Formula & Space group & System & Functional & Remark & ΔE$_{sub}$ [eV] \\
\hline
rutile GeO$_2$ & P4$_2$/mnm & P on the O site, 1 out of 16 & LDA & doubtful: it includes the strain energy of another functional's geometry & 7.5 \\
AlC$_2$Ti$_3$ & P6$_3$/mmc & vanadium on the Ti site (3-fold site), 1 out of 24 & MACE-MPA-0 (machine-learned potential) & - & 0.5 \\
CSn & P6$_3$mc & N on the C site (site 2 of 3), 1 out of 24 & r2SCAN & - & -0.2 \\
Al$_3$CuPt & P3m1 & Fe on the Pt site, 1-in-9 doping, with +2% equibiaxial strain parallel to (0001) & PBE & doubtful & 1.2 \\
Mg$_2$O$_7$Zn$_5$ & R3m & Al on the Mg site (site 2 of 2), 1 out of 6 & r²SCAN+rVV10 & - & 0.0 \\
InN$_4$Sc$_3$ & P4/mmm & O on the N site (next to 1 In and 5 Sc), 1 out of 16 & r2SCAN & - & -2.7 \\
Bi3SbSe3Te3 & - & Sn substituting for Bi (site 1 of 3) in a sheet, 1 in 6 & PBE+D3 & doubtful: it includes the strain energy of another functional's geometry & 0.2 \\
D023 Al$_3$Hf & I4/mmm & Mo on the Hf site, 1 out of 10 & PBEsol & doubtful: it includes the strain energy of another functional's geometry & 1.1 \\